Simulation summary

1. amorphous HfO2 with 6.7 OH per nm², reaction O-H* + HfCpCl3 → O-HfCl3* + CpH (HfCpCl3 = trichloro(cyclopentadienyl)hafnium) at a full inhibitor layer of aniline (bound by aniline + OH* → C6H6N* + H2O; 4.2 per nm²), 1.19 nm² cell, gas at 10 Pa: transition-state theory on optB88-vdW//r2SCAN+rVV10 (remark: not checked against measurements; a surface atom is drawn up, over an unknown barrier; from a constrained structure, not a true saddle; one patch of a glass that a learned potential made; the final products' energy is unknown; the inhibitors move aside, over an unknown barrier; with estimated vibrations) log10 of the net rate per site in s⁻¹, ignoring competing reactions (150 °C) -36.0, log10 of the net rate per site in s⁻¹, ignoring competing reactions (250 °C) -29.5, log10 of the net rate per site in s⁻¹, ignoring competing reactions (350 °C) -25.1